Computed values

1. w-Al0.83Sc0.17N:Ga with Ga at 8.33% of cation sites, zero external stress, random alloy modelled by one Al36Sc8Ga4N48 SQS: r²SCAN+rVV10 κ_⊥ (static, perpendicular to c, fixed strain) 8.77, static dielectric constant along c at fixed strain 10.96
2. wurtzite Al0.67Sc0.33N with 12.5% Ca on the cation sublattice compensated by V_N on 4.17% of N sites, zero external stress, random alloy modelled by one Al26Sc16Ca6N46 SQS: r2SCAN meta-GGA κ_⊥ (static, perpendicular to c, fixed strain) 10.34, static dielectric constant along c at fixed strain 16.08
3. w-AlN:In with In at 8.33% of cation sites, (0001) film, +2% biaxial strain, one Al44In4N48 SQS: r2SCAN meta-GGA (remark: not checked against measurements) κ_⊥ (static, perpendicular to c, fixed strain) 8.50, static dielectric constant along c at fixed strain 9.89
4. wurtzite-type Al0.75Sc0.25N with calcium substituted on 8.33% and titanium on 8.33% of the cation sites, zero external stress, random alloy modelled by one Al28Sc12Ti4Ca4N48 SQS: r2SCAN meta-GGA κ_⊥ (static, perpendicular to c, fixed strain) 10.24, static dielectric constant along c at fixed strain 14.21
5. w-GaN:Y with Y at 8.33% of cation sites, (0001) film, -1% biaxial strain, one Ga44Y4N48 SQS: DFT-LDA (remark: not checked against measurements) κ_⊥ (static, perpendicular to c, fixed strain) 10.08, static dielectric constant along c at fixed strain 11.52
6. w-GaN:B with B at 4.17% of cation sites, (0001) film, +2% biaxial strain, one Ga46B2N48 SQS: DFT-LDA (remark: not checked against measurements) κ_⊥ (static, perpendicular to c, fixed strain) 10.48, static dielectric constant along c at fixed strain 11.00
7. w-AlN:Y with Y at 8.33% of cation sites, (0001) film, -2% biaxial strain, one Al44Y4N48 SQS: r²SCAN+rVV10 (remark: not checked against measurements) κ_⊥ (static, perpendicular to c, fixed strain) 8.21, static dielectric constant along c at fixed strain 9.79
8. wurtzite-type Al0.67Sc0.33N containing Ti at 18.8% of cation sites and charge-balancing cation vacancies at 6.25% of cation sites, zero external stress, random alloy modelled by one Al20Sc16Ti9N48 SQS: r²SCAN+rVV10 κ_⊥ (static, perpendicular to c, fixed strain) 12.16, static dielectric constant along c at fixed strain 47.38
9. wurtzite-type AlN with magnesium substituted on 8.33% and germanium on 8.33% of the cation sites, zero external stress, random alloy modelled by one Al40Mg4Ge4N48 SQS: r²SCAN+rVV10 κ_⊥ (static, perpendicular to c, fixed strain) 8.00, static dielectric constant along c at fixed strain 9.37
10. w-GaN:Sc with Sc at 41.7% of cation sites, (0001) film, -1% biaxial strain, one Ga28Sc20N48 SQS: DFT-LDA (remark: not checked against measurements) κ_⊥ (static, perpendicular to c, fixed strain) 11.04, static dielectric constant along c at fixed strain 13.46
11. w-GaN:In with In at 33.3% of cation sites, (0001) film, -2% biaxial strain, one Ga32In16N48 SQS: DFT (PBEsol) (remark: not checked against measurements) κ_⊥ (static, perpendicular to c, fixed strain) 10.99, static dielectric constant along c at fixed strain 12.41
12. wurtzite-type AlN with calcium substituted on 8.33% and titanium on 8.33% of the cation sites, (0001) film, -3% biaxial strain, one Al40Ca4Ti4N48 SQS: DFT (PBEsol) (remark: not checked against measurements) κ_⊥ (static, perpendicular to c, fixed strain) 9.26, static dielectric constant along c at fixed strain 11.57
13. wurtzite-type AlN with strontium substituted on 12.5% and titanium on 12.5% of the cation sites, zero external stress, random alloy modelled by one Al36Sr6Ti6N48 SQS: HSE06 hybrid DFT κ_⊥ (static, perpendicular to c, fixed strain) 10.06, static dielectric constant along c at fixed strain 11.77
14. w-GaN:Y with Y at 41.7% of cation sites, zero external stress, random alloy modelled by one Ga28Y20N48 SQS: r²SCAN+rVV10 (remark: not checked against measurements) κ_⊥ (static, perpendicular to c, fixed strain) 12.17, static dielectric constant along c at fixed strain 15.26
15. wurtzite-type AlN with calcium substituted on 8.33% and titanium on 8.33% of the cation sites, zero external stress, random alloy modelled by one Al40Ca4Ti4N48 SQS: r2SCAN meta-GGA κ_⊥ (static, perpendicular to c, fixed strain) 9.03, static dielectric constant along c at fixed strain 11.37
16. wurtzite-type AlN with magnesium substituted on 16.7% and tantalum on 8.33% of the cation sites, (0001) film, 0% biaxial strain, one Al36Mg8Ta4N48 SQS: r²SCAN+rVV10 (remark: not checked against measurements) κ_⊥ (static, perpendicular to c, fixed strain) 8.48, static dielectric constant along c at fixed strain 10.33